First-principles data

Formula  Symmetry  Case  Theory  Result
Al1 F6 Ir1  R-3, rhombohedral  -  r2SCAN  shear modulus (VRH average) 43.70 GPa; Young's modulus E in the Hill approximation 103.7 GPa; second-order elastic constant C11 104.6 GPa; second-order elastic constant C12 0.52 GPa; second-order elastic constant C13 48.33 GPa
Hf1 Mo2 O10 Sn1  P-1, triclinic  -  PBEsol  shear modulus (VRH average) 21.82 GPa; Young's modulus E in the Hill approximation 54.42 GPa; ν_VRH 0.247; longitudinal sound speed in the polycrystalline material 3.743 km/s; transverse elastic wave velocity in the polycrystal 2.170 km/s
HfMn2Zn3  P4/mmm  on the lattice of HfTi2Zn3  PET-OMat-S (machine-learned potential)  shear modulus (VRH average) 28.57 GPa; Young's modulus E in the Hill approximation 74.85 GPa; second-order elastic constant C11 74.04 GPa; second-order elastic constant C12 66.01 GPa; second-order elastic constant C13 57.12 GPa; second-order elastic constant C33 82.42 GPa
Co1 Fe3 Pd4  P4/mmm, tetragonal  -  SevenNet-l3i5 (machine-learned potential)  shear modulus (VRH average) 77.12 GPa; Young's modulus E in the Hill approximation 204.1 GPa; second-order elastic constant C11 315.5 GPa; second-order elastic constant C12 78.56 GPa; second-order elastic constant C13 158.9 GPa; second-order elastic constant C33 335.6 GPa